Simulation summary

Cs2KRhF6 in Fm-3m, Rb substituting for K, 1 in 4; PBEsol; substitution energy E_sub: 0.28 eV
CaMgIn in P31m, neutral Mg-on-In antisite (next to 3 Ca and 6 Mg), 27-atom cell; PBEsol; DOS within ~0.4 eV of EF: 0.567 states/eV per atom
K2TiBr4I2 in C2/m, no. 12; HSE06; computed band-gap energy: 2.44 eV
rhodium(III) oxide(II), (100)-oriented surface, 7.2 Å thick; r2SCAN; E_vac − E_VBM: 4.82 eV
(101) FeCu2Al4 surface in I4/mmm, no. 139, 11.5 Å thick; mTASK; DOS within ~0.2 eV of EF: 0.396 states/eV per atom
ordered Ba0.25Ca0.75MgPH in I4mm, no. 107; PBEsol; computed band-gap energy: 0.90 eV
ordered Hf0.4Zr0.2Ti0.4S2 in C2/m, no. 12, 2D sheet, thickness 1 layer; rev-vdW-DF2; cleavage energy: 0.35 J m-2
La2Cu4ZnSi3 in C222, no. 21, Al at the Si position (4-fold site), site fraction 1/9; HISS; DOS within ~0.4 eV of EF: 0.328 states/eV per atom
Sc3VO6 in R3, no. 146; r2SCAN; computed band-gap energy: 0.00 eV
TlGaF6 in R-3, no. 148, Si at the Ga position, site fraction 1/4; mBEEF (remark: doubtful); net magnetic moment of the simulation cell (spin only): 0.406 μ_B; largest local magnetic moment (spin contribution): 0.066 μ_B
GdPtSi in I41md, (110) surface, 11.6 Å film; SevenNet-l3i5 (machine-learned potential); specific surface energy: 1.20 J m-2
(001) NbSi surface in P213, no. 198, 5.0 Å thick; HSE06; computed band-gap energy: 0.00 eV